Computed values

| crystal | symmetry | system | functional | remark | result |
|---|---|---|---|---|---|
| orthorhombic Au2BrI | Cmme | Co_Au (6-fold site), substitution level 1/16 | OFR2 | doubtful: it includes the strain energy of another functional's geometry | ΔE_sub 0.9 eV |
| monoclinic Sn7HfB4N4 | Cm | - | AM05 | - | density of states within about 0.4 eV of the Fermi energy 0.268 states/eV per atom |
| LaHfNbN3 | P21/m | (100) surface, 16.7 Å film | HSE06 | doubtful: it includes the strain energy of another functional's geometry | surface formation energy 2.2 J/m² |
| Heusler AlNi2Ta(110) slab | - | film thickness 12.6 Å | HSEsol+SOC | doubtful: it includes the strain energy of another functional's geometry | surface formation energy 2.4 J/m² |
| alpha-dirubidium telluride | Pnma | - | PET-OMat-S (machine-learned potential) | - | cell volume per atom 48 Å^3/atom |
| cubic FeZr | Pm-3m | - | PBEsol | - | density of states within about 0.4 eV of the Fermi energy 0.682 states/eV per atom |
| tetragonal Cu3CoTi4 | P4mm | Ag_Cu (next to 2 Co, 6 Cu and 6 Ti), substitution level 1/12 | HSE06 | - | ΔE_sub 0.5 eV |
| Ba2CN2Br2 | C2/m | (010) surface, 6.9 Å film | HSE06 | - | CBM depth below vacuum 1.3 eV |
| orthorhombic Mo4WGe10 | Fmmm | - | PBEsol | without LO-TO splitting | highest Γ-point phonon frequency 274 1/cm |
| Al7SiP6As2 | Imm2 | middle pair | PET-OMat-S (machine-learned potential) | - | pair association energy (negative favors association) 0.637 eV |
| chalcopyrite zinc tin diarsenide | I-42d | Ag_Zn, substitution level 1/8 | r2SCAN | - | ΔE_sub 1.4 eV |
| tetragonal AgAu4Ni | P4/mmm | - | PBEsol | - | density of states within about 0.2 eV of the Fermi energy 0.474 states/eV per atom; arithmetic mean of the Voigt and Reuss shear moduli 35.29 GPa; Hill-averaged Young's modulus 98.97 GPa; elastic constant C11 209.2 GPa; elastic constant C12 136.2 GPa; elastic constant C13 160.9 GPa |
| orthorhombic SnAl2PbO6 | Amm2 | - | PBEsol | - | ρ 7.008 g/cm³; average nearest-neighbor distance ⟨dNN⟩ 1.917 Å; a 3.439 Å; b-axis lattice constant 7.396 Å; mean interatomic distance between aluminum and its 5 nearest neighbouring atoms 1.860 Å |
| cubic RhTlCs2Cl6 | Fm-3m | - | r2SCAN | - | a 10.70 Å |
| trigonal Ru2SrO6 | P-31m | - | r2SCAN | - | arithmetic mean of the Voigt and Reuss shear moduli 39.85 GPa; Hill-averaged Young's modulus 106.0 GPa; elastic constant C11 230.1 GPa; elastic constant C12 144.9 GPa; elastic constant C13 60.26 GPa; elastic constant C33 94.49 GPa |
| orthorhombic NaH3O2 | Pbca | - | HISS | - | calculated band gap 7.3 eV |
| orthorhombic AlGa5P2As4 | Pmm2 | Al_Ga[0] (site 4 of 5), simulation box of 24 atoms | r2SCAN | - | average outward displacement of the defect's nearest neighbors 0.000 Å; largest displacement magnitude among host-lattice atoms 0.003 Å |
| rhombohedral Zn3Ni2Ti2 | R-3m | - | PBEsol | - | density of states within about 0.4 eV of the Fermi energy 0.510 states/eV per atom |
| famatinite-type Cu3AsSe4 | - | Cl_Se, substitution level 1/16 | PBEsol | - | density of states within about 0.4 eV of the Fermi energy 0.406 states/eV per atom |
| GaAl2N2As | P1 | neutral Al vacancy (next to 1 N), 24-atom cell, from the pure elements | optB88-vdW | doubtful: it includes the strain energy of another functional's geometry | ΔEf 1.6 eV |
| hexagonal Ni4Zr3Si2(10-10) slab | P-62m | film thickness 21.8 Å | r2SCAN | - | average nearest-neighbor distance ⟨dNN⟩ 2.445 Å; z_max − z_min of the slab's atomic positions 20.50 Å; min. internuclear distance 2.389 Å |
| Fe2CoPdNi2 | C2/m | (100) surface, 15.1 Å film | r2SCAN | - | E_vac − EF 4.2 eV |
| W2GeSi3 | Immm | (010) surface, 7.9 Å film | LDA | - | E_vac − EF 4.5 eV |
| monoclinic Sn2Si6C7Ge | Cm | V_Si[0] (site 3 of 6), simulation box of 32 atoms | r2SCAN+SOC | doubtful: the cell, or its vacuum, may be too small for this result | density of states within about 0.4 eV of the Fermi energy 0.199 states/eV per atom |
| Hf4IrZn3 | Pmmm | neutral N interstitial, 32-atom cell, from the pure elements | PBEsol | - | ΔEf -1.9 eV |
| monoclinic Hg2CuNa3Ge2S8 | C2 | - | TASK | doubtful | hole effective mass mh* harmonically averaged over directions 1.303 m_e |
| tetragonal ZnAgSr2 | P4/mmm | V_Zn[0], 32-atom supercell, referenced to the pure elements | r2SCAN | - | ΔEf 0.5 eV |
| BaPt2Cd4 | P42/mnm | Li substituting for Cd, 1 in 16 | HSE06 | - | ΔE_sub 0.0 eV |
| Cu2CdGeSSe3 | Cm | (010) surface, 16.0 Å film | BEEF-vdW | - | CBM depth below vacuum 5.0 eV |
| trigonal Si3GeSn2 | P3m1 | Si_Sn[0] (site 4 of 4), 36-atom supercell, referenced to the pure elements | HSE06 | doubtful: it includes the strain energy of another functional's geometry | ΔEf -0.2 eV |
| orthorhombic AlCoLa(100) slab | Pbcm | film thickness 16.7 Å | HSE06 | - | calculated band gap 0.0 eV |
| monoclinic AlGaSe3 | Cc | - | LDA | doubtful: it includes the strain energy of another functional's geometry | E_f -0.7 eV/atom |